* 4H-SiC, +2% biaxial strain in the (11-20) plane: WC mean electron mass 0.35 electron masses [observed: unstrained SiC (4H, P63mc): electron mass = 0.36 m_e (conductivity)]
* anti-Ruddlesden–Popper Ba4As2O: GGA-PBEsol volume 32.5 Å³ per atom
* MgCdSiGeO6 (space group R3, No. 146): r²SCAN calculated band gap 3.47 eV
* ZrI4 (space group P2/c, No. 13): PBE+D3(BJ) lattice constant a 7.162 Å, lattice constant b 8.343 Å, lattice constant c 7.010 Å, density 5.005 g/cm³, mean distance to the nearest neighbour 2.779 Å, β of the conventional cell 108.5 ° [observed: density = 4.793 g/cm³ (monoclinic)]
* α-KBH4 (space group F-43m, No. 216), +1% uniaxial strain along [110]: HSE06@PBE calculated smallest direct gap 7.676 eV
* NiAs-type MgTe: GGA-PBE energy relative to the wurtzite structure 48.51 meV/atom
* BaMg2P2 (space group P-3m1, No. 164): MACE-MPA-0 (machine-learned potential) shear modulus (Hill average) 39.10 GPa, Young's modulus (Hill average) 96.15 GPa, elastic constant C11 108.3 GPa, elastic constant C12 36.21 GPa, elastic constant C13 34.94 GPa, elastic constant C33 104.4 GPa
* tetragonal perovskite BaTiO3, +2.4% biaxial strain in the (110) plane: GW (G₀W₀@PBEsol) calculated band gap 3.41 eV [observed: unstrained BaTiO3 (perovskite, P4mm): band gap = 3.3 eV (approximate)]
* TiWO5 (space group Pmma, No. 51): GGA-PBE mean electron mass 0.47 electron masses
* Ag2NiSn (space group P4/nmm, No. 129), -3% biaxial strain in the (001) plane: GGA-PBEsol (remark: doubtful) energy relative to the unstrained cell 6.598 meV/atom
* W2SeTe3 (space group P3m1), at 4 GPa: rev-vdW-DF2 volume 23.1 Å³ per atom
* Hg3S2Se (space group Cm, No. 8): r²SCAN volume 27.3 Å³ per atom